First-principles data

[GGA-PBEsol] tin atom replacing aluminum at the Σ3 [1-10](112) symmetric tilt grain boundary in IrAl of CsCl type, areal solute density 1/0.88 nm⁻² (remark: not checked against measurements): segregation energy from a substitutional site in bulk IrAl (negative if bound) (most stable site) = -0.95 eV